DFT results

[MACE-MPA-0 (machine-learned potential)] SrCaTiSnO₆ (space group #47): maximum phonon frequency at Γ (simulation cell) = 780.7 cm-1
[RPBE] zincblende InSb (remark: doubtful: the k-mesh, or the interpolation on it, may be too coarse): longitudinal sound velocity vl (polycrystalline) = 3.240 km s⁻¹, polycrystalline shear wave velocity = 1.686 km s⁻¹, Debye temperature from elastic wave velocities = 166.7 K; vs experiment: longitudinal speed of sound 3.7 km/s, transverse speed of sound 1.91 km/s (293 K), Debye temperature 200 K (zincblende, 0 K)
[PBEsol] BAlAsSb(112̄0) surface (space group #160), 5.8 Å slab: electron work function = 4.98 eV
[PBEsol] LuAl₃O₆ (space group #146), Ge_Al center (site 1 of 3), 1 of 12 replaced: unit-cell parameter a = 5.026 Å, cell parameter along the c axis = 13.17 Å, ⟨dNN⟩ (dopant site, 6-fold coordination) = 2.076 Å, relative variation of the volume per atom = 1.289 %